DFT results

formula	symmetry	case	functional	remark	result
Cr$_{3}$Ge	Pm-3n	-	PET-OMAD-S (machine-learned potential)	-	atomic volume 11.6 A^3/atom
cubic perovskite PTO	-	optimization started from an orthorhombic Pmmm cell	PBE	-	ΔE (vs. P4mm phase) 41.23 meV atom⁻¹
PbGe$_{2}$Te$_{3}$	Immm	-	vdW-DF-cx	doubtful	hole effective mass (harmonic mean over directions) 0.061 m_0
Pb2HfTiO6	P4/mmm	-	revPBE	-	hole effective mass (harmonic mean over directions) 0.456 m_0